Simulation summary

With MACE-MPA-0 (machine-learned potential), we obtain for a (10$\bar{1}$1)-oriented surface of Nb$_{2}$Mo$_{3}$ [R$\bar{3}$m] (slab thickness = 11.2 Å) a surface energy of 2.97 J/m².
Calculations on the (001) surface of Zr2BN [Cmcm] (4.8 Å film) with BEEF-vdW (remark: doubtful: it includes the strain energy of another functional's geometry) yield a surface energy of 2.52 J/m².
With DFT (r2SCAN), we obtain for a (100)-oriented surface of CdSn$_{4}$Te$_{5}$ [I4/m] (slab thickness = 9.8 Å) (remark: doubtful: it includes the strain energy of another functional's geometry) a surface energy of 0.24 J/m².
With EAM (force field), we obtain for a (11$\bar{2}$0)-oriented surface of WCo [R$\bar{3}$m] (slab thickness = 4.0 Å) a surface energy of 2.55 J/m².
Calculations on a (110)-oriented surface of Ti$_{4}$TaFe$_{5}$ [P4/mmm] (slab thickness = 8.3 Å) with DFT (PBEsol) yield a surface energy of 2.72 J/m².
With DFT (r2SCAN), we obtain for the (010) surface of WSi2C3 [Imm2] (14.3 Å film) a surface energy of 1.43 J/m².
Calculations on a (100)-oriented surface of MnFe$_{2}$Ni$_{3}$ [C2/m] (slab thickness = 11.1 Å) with SOGGA (remark: doubtful: it includes the strain energy of another functional's geometry) yield a surface energy of 2.69 J/m².
With DFT (PBEsol), we obtain for the (110) surface of Zr2Co2Sn [Cmmm] (11.2 Å film) a surface energy of 1.95 J/m².